r2SCAN+rVV10 predicts that Cs2AsSe2 (space group C2/m) has a bulk modulus K of 14 GPa.

DFT (r2SCAN) gives the (10-10) surface of Zr6ZnSb2 (space group P-62m) a specific surface energy of 1.69 J m⁻².

derived from a search for surface states (r2SCAN+rVV10) predicts that Si2O3Cl2 (space group R-3) has a bulk bandgap retention at the surface with a semilocal functional of 100 %.

DFT (r2SCAN) predicts that Nb8FeSi3 (space group P422) has an average energy of a set of vacancies of 2.50 eV.

DFT (r2SCAN) predicts that Na2Ca4(O2)5 (space group P2_1/c) has an enthalpy of formation of -1.90 eV per atom.

r2SCAN+rVV10 gives Zr15Ag2Hg2Sb (space group R-3m) a crystallographic density Dx of 8.21 g cm⁻³, a formation energy with respect to competing phases of 61 meV atom⁻¹, a cohesive energy Ec of 5.20 eV per atom and a DOS at the Fermi level of 0.78 per eV per atom.

DFT (r2SCAN) gives AgCuAl2Se4 (space group I-42m) a calculated band gap of 1.09 eV.

revTPSS predicts that NbMo3B5 (space group Cmcm) has a magnetization M of 0.00 μ_B/atom.

HSE06 with spin-orbit coupling gives chalcopyrite GaAlAs2 (space group I-42d) a HSE06 k-linear spin-splitting coefficient at the CBM of 0.05 eV Å, a HSE06 Rashba fraction of the CBM spin texture of 0.00 %, a valley splitting energy at the top of the valence band with the HSE06 hybrid functional of 0.000 meV and a HSE06 lowest direct band gap minus fundamental band gap, both including spin–orbit coupling of 0.00 eV.

r2SCAN+rVV10, without spin-orbit coupling, at 300 K gives MgBeTe2 (space group Pna2_1) a DOS effective mass of electrons mde of 0.77 mₑ and a hole DOS mass of 0.90 mₑ.

DFT (r2SCAN) gives the (001) surface of Zr3InC2Bi (space group P2/m) a specific surface energy of 0.34 J m⁻².

DFT (r2SCAN) gives CeCoC2 (space group Amm2) a maximum local magnetic moment of 0.58 μB, a magnetization of 0.00 T, a modulus of the electron spin polarization P(EF) of 0.00 % and a lowest energy among non-FM spin configurations, referenced to FM of -10 meV per magnetic atom.